{"compound": "SrCaTi2O6", "space_group": "Fm-3m", "method": "GGA-PBEsol", "volume [Å³ per atom]": 11.6}
{"compound": "titanium iridium oxide TiIrO₄", "space_group": "Cmmm", "method": "GGA-PBE", "volume [Å³ per atom]": 10.8}